Calculated properties

[PBEsol] HfZrS2Se2 (space group #12) (remark: doubtful: it includes the strain energy of another functional's geometry): ΔE_f = -1.51 eV per atom
[WC] MgHfIrTl (space group #216): calculated electronic band gap = 0.67 eV
[AM05] Ta2S5 (space group #15): directionally averaged hole effective mass (harmonic mean) = 0.404 m_0
[MS-PBEl] VCu3 (space group #225): average volume per atom = 11.9 Å³/atom